Computed values

compound; theory; remark; forward barrier Ea,fwd, referenced to the adsorbed reactant [eV]
the reaction Mo(NH)(PF3)3* → MoN(PF3)3* + H* on Mo/N-terminated β-Mo2N(001); r2SCAN+rVV10//rev-vdW-DF2; the same calculation in rev-vdW-DF2 missed its lab check; 1.30